{"formula": "CoPtFe3Mn", "sg": "Pmm2", "case": "keeping the MnFe3PtPd lattice", "xc": "PBEsol", "remark": "doubtful", "DOS within ~0.2 eV of EF [states/eV per atom]": 1.243, "magnetocrystalline anisotropy per atom (positive favours an easy axis over an easy plane) [meV atom⁻¹]": -0.328, "K_MCA (> 0 for an easy axis) [MJ/m³]": -4.203}
{"formula": "MgTi2B6", "sg": "P6/mmm", "xc": "GAM", "DOS within ~0.2 eV of EF [states/eV per atom]": 0.185}
{"formula": "Co2Ru2NbAl", "sg": "Imm2", "xc": "OFR2", "DOS within ~0.2 eV of EF [states/eV per atom]": 0.991}
{"formula": "Bi2RuKO6", "sg": "R3", "case": "(0001) in-plane biaxial strain of -3.6%", "xc": "GAM", "DOS within ~0.2 eV of EF [states/eV per atom]": 0.197, "spin polarization near the Fermi level [%]": -81.04, "maximum site-projected spin moment [μB]": 1.956}
{"formula": "ZnCr2C", "sg": "R-3m", "xc": "PBEsol", "DOS within ~0.2 eV of EF [states/eV per atom]": 0.961, "mean Fermi speed [10⁵ m/s]": 2.459}
{"formula": "D019 GaFe3", "case": "(0001) in-plane biaxial strain of -1.5%", "experiment": "unstrained GaFe3 (Fm-3m): ordered moment 1.5 μB (for Fe, 298 K, site A)", "xc": "PBEsol+SOC", "DOS within ~0.2 eV of EF [states/eV per atom]": 0.815, "maximum site-projected spin moment [μB]": 2.096, "maximum magnitude of the site-projected orbital moment [μB]": 0.049}
{"formula": "CrCuTe2", "sg": "R-3m", "xc": "TM", "DOS within ~0.2 eV of EF [states/eV per atom]": 0.111, "spin polarization near the Fermi level [%]": 78.99, "maximum site-projected spin moment [μB]": 3.011}
{"formula": "Cr5Re", "sg": "Cmmm", "xc": "mBEEF", "DOS within ~0.2 eV of EF [states/eV per atom]": 0.821}